{"formula": "a single Os adatom on Rh(110)", "xc": "DFT (PBEsol)", "remark": "functionals disagree on its spin", "nearest-neighbor Rh distance at the saddle point of the minimum-barrier hop [Å]": 2.31, "height h at the TS of the most favorable hop, above the top atom of the clean surface [Å]": 0.86, "Bader charge at the transition state of the lowest-barrier hop [e]": 0.06, "magnitude of the Hirshfeld atomic spin population N↑ − N↓ of the adatom at the easiest hop's saddle point [Bohr magnetons]": 0.00}
{"formula": "cleavage of SiH3CH3* into SiH2CH3* + H* on a CoSi2(111) slab terminated by Si and pre-covered by 0.7 iPr-dad per nm²", "case": "1.49 nm² cell, iPr-dad: 1,4-diisopropyl-1,4-diazabutadiene", "xc": "RPBE//rev-vdW-DF2", "remark": "DFT didn't follow the whole path; an earlier saddle may be higher; the reactant is unbound in this method, so this means little", "activation energy (Ea) relative to the adsorbed reactant state [eV]": 0.30}
{"formula": "Co35Ti65 with an amorphous structure", "case": "melt-quenched, begun with parallel moments, atoms at rest", "xc": "PBEsol + Kubo-Greenwood", "remark": "this method missed its lab check on glasses; a learned potential made the glass", "channel-resolved ρ0, spin parallel to the initial moments [μΩ-cm]": 320, "channel-resolved ρ0, spin antiparallel to the initial moments [μΩ-cm]": 320}
{"formula": "diamond (C)", "case": "aluminum at a substitutional site next to magnesium at a substitutional site, charge -1, atom: Al with 6 C at 1.87 to 2.27 Å and 1 Mg at 2.19 Å, part of the defect", "xc": "r2SCAN ΔSCF", "remark": "such values missed their lab check, which had only other elements; one k-point can split like atoms by about 0.3 eV", "Al 2p core-level binding energy shift relative to substitutional Al on the C site in charge state -1 [eV]": 0.99, "initial-state Al 2p binding-energy shift with respect to the Al_C defect with charge -1 [eV]": 1.11, "Al 2p XPS shift due to final-state effects (referenced to aluminum substituting for carbon in the -1 charge state) [eV]": -0.12}
{"formula": "RhCl(CO)2(ads) → RhCl(CO)(ads) + CO(ads) on RhAl(110) (Al/Rh termination, Al precoverage 15.8 nm⁻²)", "case": "1.01 nm² cell", "xc": "RPBE//rev-vdW-DF2", "remark": "the barrier may be far too high, as the path may not begin at the reactant's lowest pose; the saddle has no imaginary mode on a rigid slab; the surface itself rearranges", "transition-state level on the energy profile, with the gas-phase reactant as zero [eV]": -2.38}
{"formula": "reaction NiCp(NO)* → Ni(NO)* + (Cp)* on Ni-terminated δ-Ni2Si(100) (axes b < a < c) precovered with 4.8 I per nm²", "case": "1.05 nm² cell", "xc": "optB88-vdW//rev-vdW-DF2", "remark": "the same calculation in rev-vdW-DF2 missed its lab check on clean surfaces' barriers; the saddle has no imaginary mode on a rigid slab; the clean surface was searched harder than the layer; it binds differently on the clean surface", "ΔETS relative to the clean surface (gas-phase reference for both) [eV]": 1.14}
{"formula": "ScAl", "sg": "Pm-3m", "case": "free-standing (111) nanofilm (thickness 1.07 nm), 11 atomic layers, both faces Al-terminated, 300 K, current along [10-1]", "xc": "DFT (r2SCAN)", "remark": "not checked against measurements", "ballistic electrical conductance per unit width with a rigid -0.2 eV shift of the Fermi level [G₀/nm]": 3.59, "ballistic electrical conductance per unit width with a rigid -0.1 eV shift of the Fermi level [G₀/nm]": 3.64, "ballistic electrical conductance per unit width with a rigid +0.1 eV shift of the Fermi level [G₀/nm]": 4.17, "ballistic electrical conductance per unit width with a rigid +0.2 eV shift of the Fermi level [G₀/nm]": 1.65}
{"formula": "amorphous InGaZnO_x (In/Ga/Zn molar ratio 3/2/1)", "case": "Ga atom (bonded to 4 O; 2.45 Å from the defect) at an O vacancy (charge 0; the missing O was bonded to 1 In, 1 Ga and 1 Zn; nearest metals In at 1.8 Å, Ga at 2.5 Å, Zn at 2.6 Å, Zn at 2.7 Å and In at 3.3 Å)", "xc": "HSE06 on r2SCAN geometries", "remark": "such values missed their lab check; a learned potential made the glass; it may ionize in a larger cell", "⁷¹Ga C_Q [MHz]": 30.8}